DFT results

Formula & Functional & Remark & Barrier height Φ$_{Bn}$ [eV] & Barrier height Φ$_{Bp}$ [eV] \\
\hline
Zr$_{2}$Si/Si(110) interface, with Hf segregated at the interface & r²SCAN with HSE06 band edges & this method failed its lab check & 0.28 & 0.84 \\
orthorhombic La$_{3}$TaO$_{7}$(001) contacted by fcc Pt(110) & r²SCAN+rVV10 with HSE06 band edges & this method failed a lab check: a barrier's change between two metals on one substrate & 2.09 & 2.83 \\
MnAs on GaSb(001) & r²SCAN with HSE06 band edges & this method failed a lab check: a barrier's change between two contacts on one III–V crystal; this method failed a lab check: a barrier's change between two nitrides or other such compounds on Si or Ge & 0.41 & 0.13 \\
zircon-type HfSiO$_{4}$(101) contacted by hexagonal Hf$_{5}$Si$_{3}$(10$\bar{1}$0) & r²SCAN+rVV10 with HSE06 band edges & this method failed a lab check: a barrier's change between two metals on one substrate & 1.99 & 5.30 \\